When ordered BeMg2Te1.5SeS0.5 in Cm is calculated with DFT-PBEsol, the formation energy is -0.81 eV/atom. When a neutral Mo vacancy (site 5 of 5) in Mo5S3Se7 in Cm (45-atom cell) is calculated with HISS (remark: doubtful: a hybrid seldom loses a moment, so this one has probably kept a false state from its start), the calculated largest energy gap near the Fermi level is 0.503 eV, the calculated energy of the lowest unoccupied state relative to the highest occupied state is 0.503 eV, the net spin magnetic moment per cell is 0.000 μ_B and the max. atomic spin moment m_s is 0.420 μ_B. When the Sn_Bi defect (site 2 of 2) in CsBi2Br7 in P-1 (site fraction 1/8) is calculated with DFT (LDA) (remark: doubtful: it includes the strain energy of another functional's geometry), the ΔE_sub is 0.47 eV. When the (11-20) surface of MgCdSSe in P3m1 (4.2 Å film) is calculated with hybrid DFT (HSE06), the average nearest-neighbor distance is 2.454 Å, the separation of the film's two opposite outermost atomic planes is 2.534 Å and the shortest interatomic distance d_min is 2.372 Å. We ran DFT (r2SCAN) on the neutral Te_i defect in ordered ZnSe0.75Te0.25 in I-42m (supercell of 32 atoms) and found that its largest atomic shift in the host crystal is 1.365 Å. When the Bi_Sb defect in ordered Ga0.25Al0.75Sb in I-42m (site fraction 1/20) is calculated with DFT (r2SCAN), the cell parameter a is 6.175 Å, the lattice parameter c is 12.35 Å, the average distance from the dopant site to its 4 nearest neighbors is 2.729 Å and the relative change in volume per atom is 0.447 %. We ran hybrid DFT (HSE06) on RaPo3 in P4/mbm and found that its cell parameter a is 8.409 Å, its lattice parameter c is 4.467 Å, its crystallographic density D_x is 8.967 g/cm³, its average nearest-neighbor distance is 3.338 Å and its shortest interatomic distance d_min is 3.190 Å. When a sheet of CuC4N2H4Cl2 is calculated with hybrid DFT (HSE06), the calculated largest energy gap near the Fermi level is 3.093 eV, the calculated energy of the lowest unoccupied state relative to the highest occupied state is 3.093 eV and the max. atomic spin moment m_s is 0.687 μ_B. We ran mBEEF on a (110)-oriented film of Mg3PdZn (thickness ≈ 9 Å, indices referred to the ordered cell, In substituted for the outermost Mg) and found that its density of states within about 0.2 eV of the Fermi energy is 0.357 states/eV per atom. When WC-type ruthenium monoboride (11-20) (thickness t = 9.9 Å) is calculated with r2SCAN+SOC, the vacuum work function is 4.32 eV. We ran DFT-PBEsol on the Sc_Y defect (site 2 of 2) in Y3BiTe2 in C2/m (site fraction 1/15) and found that its cell parameter a is 7.481 Å, its unit cell dimension b is 12.96 Å, its lattice parameter c is 4.333 Å, its average distance from the dopant site to its 6 nearest neighbors is 2.971 Å and its relative change in volume per atom is -0.838 %. We ran HSEsol on Ag4Si (001) in P-42_1c (thickness t = 8.6 Å) (remark: doubtful: it includes the strain energy of another functional's geometry) and found that its γ_surf is 1.28 J/m².